Computed values

[r2SCAN] MgGa₁₁Nb₃O₂₄ in Cm, no. 8, (0 1 0) face: γ_surf = 1.40 J m-2
[r2SCAN] TiV4GeB2 in I4/mcm: maximum atomic magnetic moment μ_max = 0.52 μ_B, μ_0M_s = 0.00 T, absolute spin polarisation at the Fermi level = 0.00 %, energetic preference for ferromagnetism over the lowest-lying alternative ordering = -5 meV per magnetic atom
[r2SCAN+U] Cr₂MoO₆ in P4₂/mnm, no. 136, gap: G0W0, wavelength: 589, thickness: 500: computed Kane energy EP of the lowest direct interband transition = 0.01 eV
[AMSET without the carriers' screening of phonons (r2SCAN's bands fitted to HSE06's, with spin-orbit coupling)] CaCo₄Sn₂Sb₁₀ in P1, no. 1, temperature: 300, bands: hse06, carriers: electrons, doping: 19: n-type carrier mobility at 300 K computed with AMSET = 187 cm²/(V s), electron mobility μe at 300 K along the second-highest-mobility axis (AMSET) = 164 cm²/(V s), fraction of electron scattering due to polar phonons in the pure crystal at 300 K = 96 %, electron POP scattering rate at 300 K (undoped crystal) = 18.7 per ps, AMSET carrier mobility at an n-type doping level of 10¹⁹ cm⁻³ and T = 300 K = 145 cm²/(V s), electron conductivity σn at 300 K (10¹⁹ electrons/cm³, AMSET) = 232 S/cm
[PBEsol] CaAu₂Ga₈ in I4/mmm, no. 139, (1 1 4) face: γ_surf = 0.83 J m-2
[r2SCAN+rVV10] Cs7NbBi2Sb2 in Pmn21, temperature: 300: phonon thermal conductivity along the c axis at 300 K from r2SCAN Boltzmann transport calculations = 0.21 W/(m K)
[r2SCAN] ZnPd₃O₇ in Pnma, no. 62: incompressibility = 83 GPa
[r2SCAN] Rb₃Cu₂MgF₉ in Cmcm, no. 63: calculated density = 4.66 g/cm^3, decomposition energy ΔEd (compound minus competing phases) = 21 meV atom⁻¹, E_coh per atom = 4.06 eV/atom
[r2SCAN+rVV10] MgSn₃Se₄S₂Cl₂ in P-3m1, no. 164, (01-18) face: γ_surf = 0.35 J m-2
[AMSET without the carriers' screening of phonons (r2SCAN's bands fitted to HSE06's, with spin-orbit coupling)] AgCu₂TaSe₄ in P-42m, no. 111, temperature: 600, bands: hse06, carriers: holes, doping: 19: Seebeck coefficient calculated with AMSET at 600 K and a hole concentration of 10¹⁹ cm⁻³ = 456 uV/K, peak thermoelectric power factor (PF) for holes calculated with AMSET at 600 K = 22.5 μW/(cm K²), p-type PF_max (AMSET, best axis, 600 K) = 27.5 μW/(cm K²), AMSET p-type PF_best/PF_worst at 600 K and the optimal doping for the best axis = 1.4, p-type zT_max at 600 K for an assumed κ_lat = 0.85
[HSE06] rocksalt BeO: magnetization M = 0.00 μ_B/atom
[r2SCAN] Ba₂Sr₄Ge₃N₄ in Ccce, no. 68, (1 0 0) face: ionization energy = 2.34 eV